Computed values

We ran B2GP-PLYP-D3(BJ)//ωB97X-D3(BJ) on gaseous CF3NO (name: trifluoronitrosomethane) (remark: not checked against measurements) and found that its vertical electron affinity (VEA) is 0.84 eV and its anion vertical detachment energy is 2.53 eV.
When gaseous MoO3 (name: molybdenum trioxide) is calculated with CCSD(T)//ωB97X-D3(BJ) (remark: not checked against measurements), the vertical electron affinity (VEA) is 2.85 eV, the AEA is 3.13 eV and the anion vertical detachment energy is 3.23 eV.
When gaseous NiI2 (name: nickel diiodide) is calculated with ωB97M-V//ωB97X-D3(BJ) (remark: not checked against measurements; not a one-electron transition, so may not be a spectrum's first strong band; probably a little low, as the bonds to iodine come out too short), the vertical electron affinity (VEA) is 3.38 eV and the anion vertical detachment energy is 3.46 eV.
We ran B2GP-PLYP-D3(BJ)//ωB97X-D3(BJ) on gaseous Ni(OH)(acac) (name: (acetylacetonato)(hydroxo)nickel) (remark: not checked against measurements; the double hybrid and the other functionals disagree; spin-contaminated; an electronic state is unsure) and found that its vertical electron affinity (VEA) is -0.16 eV.
When gaseous Cu(O2CH) (name: (formato)copper) is calculated with ωB97M-V//ωB97X-D3(BJ) (remark: not checked against measurements), the vertical electron affinity (VEA) is 0.83 eV, the electron affinity (adiabatic, anion rearranged) is 1.13 eV and the vertical detachment energy of the rearranged negative ion is 1.55 eV.
When gaseous Fe(C4H6)(CO)2 (name: (butadiene)dicarbonyliron) is calculated with ωB97M-V//ωB97X-D3(BJ) (remark: not checked against measurements; a ground state's spin is unsure; spin-contaminated), the vertical electron affinity (VEA) is 1.03 eV.
When gaseous GeI3 (name: triiodogermyl radical) is calculated with r2SCAN-D4//ωB97X-D3(BJ) (remark: not checked against measurements; probably a little low, as the bonds to iodine come out too short), the vertical electron affinity (VEA) is 2.86 eV and the anion vertical detachment energy is 3.85 eV.
When gaseous Ir(Me-amd) (name: (N,N'-dimethylacetamidinato)iridium) is calculated with B2GP-PLYP-D3(BJ)//ωB97X-D3(BJ) (remark: not checked against measurements; spin-contaminated), the vertical electron affinity (VEA) is 0.19 eV, the electron affinity (adiabatic, anion rearranged) is 0.63 eV and the vertical detachment energy of the rearranged negative ion is 1.35 eV.
We ran B2GP-PLYP-D3(BJ)//ωB97X-D3(BJ) on gaseous AlF2Cl (name: chlorodifluoroaluminium) (remark: not checked against measurements) and found that its vertical electron affinity (VEA) is 0.13 eV, its AEA is 1.07 eV and its anion vertical detachment energy is 2.33 eV.
We ran r2SCAN-D4//ωB97X-D3(BJ) on gaseous SnI2 (name: tin diiodide) (remark: not checked against measurements; probably a little low, as the bonds to iodine come out too short) and found that its vertical electron affinity (VEA) is 1.65 eV and its anion vertical detachment energy is 1.92 eV.
When gaseous AlFI2 (name: fluorodiiodoaluminium) is calculated with B2GP-PLYP-D3(BJ)//ωB97X-D3(BJ) (remark: not checked against measurements), the vertical electron affinity (VEA) is 0.26 eV, the AEA is 1.49 eV and the anion vertical detachment energy is 2.53 eV.
We ran r2SCAN-D4//ωB97X-D3(BJ) on gaseous ZrClI (name: chloroiodozirconium) (remark: not checked against measurements; probably a little low, as the bonds to iodine come out too short) and found that its vertical electron affinity (VEA) is 1.30 eV.
We ran CCSD(T)//ωB97X-D3(BJ) on gaseous SiS (name: silicon monosulfide) (remark: not checked against measurements) and found that its vertical electron affinity (VEA) is 0.34 eV, its AEA is 0.51 eV and its anion vertical detachment energy is 0.56 eV.
When gaseous Ru(OMe) (name: methoxoruthenium) is calculated with B2GP-PLYP-D3(BJ)//ωB97X-D3(BJ) (remark: not checked against measurements; not a one-electron transition, so may not be a spectrum's first strong band), the vertical electron affinity (VEA) is 0.78 eV.
When gaseous Ru(OH) (name: hydroxoruthenium) is calculated with PBE0-D3(BJ)//ωB97X-D3(BJ) (remark: not checked against measurements; not a one-electron transition, so may not be a spectrum's first strong band), the vertical electron affinity (VEA) is 0.80 eV.
We ran r2SCAN-D4//ωB97X-D3(BJ) on gaseous Cu(hfac)(vtms) (name: (hexafluoroacetylacetonato)(vinyltrimethylsilane)copper) (remark: not checked against measurements) and found that its vertical electron affinity (VEA) is 0.95 eV, its AEA is 1.60 eV and its anion vertical detachment energy is 1.83 eV.
We ran B2GP-PLYP-D3(BJ)//ωB97X-D3(BJ) on gaseous CFBr2I (name: dibromofluoroiodomethane) (remark: not checked against measurements) and found that its vertical electron affinity (VEA) is 0.74 eV, its AEA is 1.69 eV and its anion vertical detachment energy is 2.65 eV.
When gaseous TaI4 (name: tantalum tetraiodide) is calculated with r2SCAN-D4//ωB97X-D3(BJ) (remark: not checked against measurements; probably a little low, as the bonds to iodine come out too short), the vertical electron affinity (VEA) is 2.08 eV and the anion vertical detachment energy is 2.42 eV.
When gaseous Mo(iPrCp)2 (name: bis(isopropylcyclopentadienyl)molybdenum) is calculated with B2GP-PLYP-D3(BJ)//ωB97X-D3(BJ) (remark: not checked against measurements), the vertical electron affinity (VEA) is 0.48 eV, the AEA is 0.80 eV and the anion vertical detachment energy is 0.91 eV.
We ran r2SCAN-D4//ωB97X-D3(BJ) on gaseous SnFI3 (name: fluorotriiodotin) (remark: not checked against measurements; probably a little low, as the bonds to iodine come out too short) and found that its vertical electron affinity (VEA) is 1.75 eV and its anion vertical detachment energy is 3.22 eV.
We ran B2GP-PLYP-D3(BJ)//ωB97X-D3(BJ) on gaseous SiFBr (name: bromofluorosilylene) (remark: not checked against measurements) and found that its vertical electron affinity (VEA) is 0.67 eV, its AEA is 0.92 eV and its anion vertical detachment energy is 1.14 eV.
We ran PBE0-D3(BJ)//ωB97X-D3(BJ) on gaseous Cu(OMe)2 (name: dimethoxocopper) (remark: not checked against measurements; the double hybrid and the other functionals disagree) and found that its vertical electron affinity (VEA) is 1.99 eV, its AEA is 2.29 eV and its anion vertical detachment energy is 2.72 eV.
We ran CCSD(T)//ωB97X-D3(BJ) on gaseous Ir(CO)2 (name: dicarbonyliridium) (remark: not checked against measurements; includes a large, rough spin-orbit shift) and found that its vertical electron affinity (VEA) is 1.41 eV.
We ran B2GP-PLYP-D3(BJ)//ωB97X-D3(BJ) on gaseous Ni(OH)2 (name: dihydroxonickel) (remark: not checked against measurements; spin-contaminated) and found that its vertical electron affinity (VEA) is 1.27 eV, its AEA is 1.58 eV and its anion vertical detachment energy is 1.76 eV.
When gaseous CFBr (name: bromofluoromethylene) is calculated with ωB97M-V//ωB97X-D3(BJ) (remark: not checked against measurements), the vertical electron affinity (VEA) is 0.77 eV, the AEA is 1.26 eV and the anion vertical detachment energy is 1.87 eV.
We ran PBE0-D3(BJ)//ωB97X-D3(BJ) on gaseous Ni(O2CH) (name: (formato)nickel) (remark: not checked against measurements; the double hybrid and the other functionals disagree) and found that its vertical electron affinity (VEA) is 0.89 eV.
When gaseous B2Cl4 (name: diboron tetrachloride) is calculated with PBE0-D3(BJ)//ωB97X-D3(BJ) (remark: not checked against measurements), the vertical electron affinity (VEA) is 0.43 eV and the anion vertical detachment energy is 2.37 eV.
When gaseous GeClI2 (name: chlorodiiodogermyl radical) is calculated with B2GP-PLYP-D3(BJ)//ωB97X-D3(BJ) (remark: not checked against measurements; probably a little low, as the bonds to iodine come out too short), the vertical electron affinity (VEA) is 2.90 eV and the anion vertical detachment energy is 4.05 eV.
We ran B2GP-PLYP-D3(BJ)//ωB97X-D3(BJ) on gaseous CoF(OH) (name: fluoro(hydroxo)cobalt) (remark: not checked against measurements; an electronic state is unsure; spin-contaminated) and found that its vertical electron affinity (VEA) is 1.32 eV and its AEA is 1.42 eV.
We ran CCSD(T)//ωB97X-D3(BJ) on gaseous TeI4 (name: tellurium tetraiodide) (remark: not checked against measurements; probably a little low, as the bonds to iodine come out too short) and found that its vertical electron affinity (VEA) is 2.34 eV and its anion vertical detachment energy is 3.83 eV.
When gaseous MoOClI (name: chloroiodooxomolybdenum) is calculated with r2SCAN-D4//ωB97X-D3(BJ) (remark: not checked against measurements; probably a little low, as the bonds to iodine come out too short), the vertical electron affinity (VEA) is 1.88 eV and the anion vertical detachment energy is 2.02 eV.
When gaseous SnBr3I (name: tribromoiodotin) is calculated with PBE0-D3(BJ)//ωB97X-D3(BJ) (remark: not checked against measurements; probably a little low, as the bonds to iodine come out too short), the vertical electron affinity (VEA) is 1.75 eV and the anion vertical detachment energy is 3.39 eV.